| Compound | Symmetry | System | Method | Remark | Result |
|---|---|---|---|---|---|
| cubic Rb2NaCaF6 | Fm-3m | at 6 GPa | PBEsol | - | lowest zone-centre optic mode frequency (negative when imaginary) -62.45 cm^-1 |
| HgMg<sub>2</sub>SeTe<sub>2</sub> | #8 | - | HSE06 | - | computed bandgap 1.85 eV |
| RuVHf<sub>2</sub> | #123 | - | PBEsol | not the ground state | average DOS within approximately ±0.2 eV of the Fermi level 1.282 states/eV per atom; average Fermi velocity 3.428 10⁵ m/s; DOS spin polarization near E<sub>F</sub> -9.92 %; G<sub>Hill</sub> 74.67 GPa; Hill-averaged Young's modulus 194.5 GPa; elastic tensor component C<sub>11</sub> 261.2 GPa |
| SnAlCu | #216 | - | PBEsol | - | compression modulus 86 GPa |